RPBE ΔSCF on r²SCAN+rVV10 geometries gives a surface Pt atom (bonded to 9 Pt, and to C of the adsorbate; 0.1 Å above the adsorbate-free surface's top heavy atom; one of 5 alike) beside the adsorbed product of the step W(CO)6 → W(CO)5* + CO* on clean Pt(111) (adsorbed at a surface density of 0.94 × 10¹⁴ per cm²) (remark: its lab check passed, but had no case like this; the program warned about the relaxation's electronic state; the product may have lower forms) a Pt 4f7/2 binding energy (referenced to the Fermi level, calibrated to one measured line) of 71.13 eV and a Pt 4f7/2 chemical shift referenced to the substrate's own Pt 4f7/2 line of 0.06 eV.